ωB97M-V/SMD//B3LYP-D4 predicts that the first intermediate in the aqueous oxidation of the Ge-Si bond of GeH(SiH3)F-SiH3 (a cluster model of SiGe) by H2O2 (3 further explicit waters, etchant at 1 mol/L, multistep oxidation; at this point: with the bond whole) has a Ge–Si(leaving group) Wiberg bond index of 0.60, an intrinsic atomic orbital (IAO) charge on the Ge center of 0.31 e and a net atomic charge of the leaving Si from IAO population analysis of 0.75 e. ωB97M-V/SMD//B3LYP-D4 gives the second transition state in the aqueous oxidation of the Ge-Si bond of Ge(SiH3)(OH)2-SiH3 (a cluster model of SiGe) by H2O2 with HCl (3 further explicit waters, etchant at 1 mol/L, its parts already together, multistep oxidation; at this point: Ge-O forms, O-O breaks and 2 H transfers) a Ge–Si(leaving group) Wiberg bond index of 0.13, an intrinsic atomic orbital (IAO) charge on the Ge center of 0.59 e, a net atomic charge of the leaving Si from IAO population analysis of 0.95 e and a Ge-O Wiberg bond order (forming bond) of 0.26. ωB97M-V/SMD//B3LYP-D4 predicts that the intermediate in the aqueous oxidation of the Ge-Si bond of Ge(SiH3)2F-SiH3 (a cluster model of SiGe) by peracetic acid (3 further explicit waters, etchant at 1 mol/L, multistep oxidation; at this point: with the bond whole) has a Ge–Si(leaving group) Wiberg bond index of 0.86, an intrinsic atomic orbital (IAO) charge on the Ge center of 0.27 e and a net atomic charge of the leaving Si from IAO population analysis of 0.62 e. ωB97M-V/SMD//B3LYP-D4 predicts that the second transition state in the aqueous oxidation of the Ge-Si bond of Ge(SiH3)2F-SiH3 (a cluster model of SiGe) by H2O2 (3 further explicit waters, etchant at 1 mol/L, multistep oxidation; at this point: Ge-O forms, Ge-Si breaks, O-O breaks and 2 H transfers) has a Ge–Si(leaving group) Wiberg bond index of 0.62, an intrinsic atomic orbital (IAO) charge on the Ge center of 0.22 e, a net atomic charge of the leaving Si from IAO population analysis of 0.74 e and a Ge-O Wiberg bond order (forming bond) of 0.10. ωB97M-V/SMD//B3LYP-D4 gives the third transition state in the aqueous oxidation of the Ge-Si bond of Ge(SiH3)(OH)2-SiH3 (a cluster model of SiGe) by HO2⁻ (2 further explicit waters, etchant at 1 mol/L, multistep oxidation; at this point: Ge-Si breaks) a Ge–Si(leaving group) Wiberg bond index of 0.32, an intrinsic atomic orbital (IAO) charge on the Ge center of 0.54 e and a net atomic charge of the leaving Si from IAO population analysis of 0.87 e.